DFT results

monoclinic zirconium dioxide, Sc-vacancy pair (Sc_Zr–Vac_O), charge +2, spin 1/2, on the O site with 3 Zr at a mean 2.09 Å, about C1 symmetry, nucleus: Zr with 7 O at 2.04 to 2.28 Å, 4.66 Å from the atom with the most spin / r2SCAN on HSE06 geometries (remark: the isotropic part is numerically unsure by about 3 MHz; the isotropic part lacks core polarization; in a test radical the isotropic part was over 25% off the all-electron value) / ⁹¹Zr Fermi contact term A_iso: -3.44 MHz
HfZrO4 (Pc), Sr on Hf's site, polar orthorhombic phase, Hf and Zr in alternate (001) planes, charge -1, spin 1/2, about C1 symmetry, nucleus: Zr with 7 O at 2.01 to 2.35 Å, 2.1 Å from the atom with the most spin / DFT-HSE06 (remark: this charge is never the stable one; the isotropic part is numerically unsure by about 3 MHz; the isotropic part lacks core polarization) / ⁹¹Zr Fermi contact term A_iso: 14.8 MHz